Computed values

- K2CaGe2S4 (space group C2/m): GGA-PBEsol average distance d_avg from Ge to the 3 nearest atoms 2.434 Å